freestanding (001)-oriented rutile TiO2 (P42/mnm) film 5 cation layers thick, pristine surface by r2SCAN+rVV10 (remark: not checked against measurements) => separation of cation layers 1 and 2 (layer 1 outermost, mean of the two faces) 1.087 Å, separation of cation layers 2 and 3 (layer 1 outermost, mean of the two faces) 1.664 Å
slab model of the orthorhombic Pca21 ZrO2 (011) surface (free-standing, 4 cation layers), polarization along c, per 38 Å² cell: 3 H2O on each side, 1 H⁺ removed from the positive side and added to the negative side by r2SCAN+rVV10 (remark: not checked against measurements) => interlayer separation Δz between cation planes 1 and 2 (plane 1 at the positive polar surface) 1.604 Å, interlayer separation Δz between cation planes 2 and 3 (plane 1 at the positive polar surface) 1.890 Å, interlayer separation Δz between cation planes 3 and 4 (plane 1 at the positive polar surface) 1.695 Å